formula & space group & functional & remark & heat of formation [eV/atom] \\
\hline
Nb$_3$SeS$_5$ & R3 & r²SCAN & doubtful: it includes the strain energy of another functional's geometry & -1.2 \\
LaZnPO & R$\bar{3}$m & MACE-MPA-0+D3(BJ) (machine-learned potential) & - & -2.0 \\